DFT results

According to DFT-r2SCAN, cobalt in an interstitial position in ZrO2 (Pca2_1, #29) (remark: this charge state isn't settled) has a Bader charge of the Co atom (defect charge +2) of 1.08 e.

At the DFT-r2SCAN level, cobalt on the titanium site in cubic TiSrO3 (Pm-3m, #221) shows a Bader charge of the Co atom (defect charge +2) of 1.82 e, a Bader charge of the Co atom (defect charge +1) of 1.77 e, a Bader charge of the Co atom (defect charge 0) of 1.69 e, a Bader charge of the Co atom (defect charge -1) of 1.52 e, a Bader charge of the Co atom (defect charge -2) of 1.42 e and a Bader charge of the Co atom (defect charge -3) of 1.24 e.